According to r2SCAN, calcium at the coincidence-lattice interface of copper (111) with the nitrogen-terminated (111) face of TiN (solute at its lowest-energy site, one per 0.66 nm², with TiN strained -2.4% and -2.4% to fit a 4:3 surface-cell match at 30° rotation) (remark: an idealized interface, with no sites tried inside the TiN; the two sides sheared, so it depends on the coverage) has a shortest Ca–N interatomic distance involving the solute of 2.24 angstrom, a shortest Ca–Cu interatomic distance involving the solute of 2.57 angstrom, a shortest Ca–Ti interatomic distance involving the solute of 3.03 angstrom, a net Bader charge of the Ca solute of 1.27 e and a V_Vor(Ca solute) of 12.2 Å³.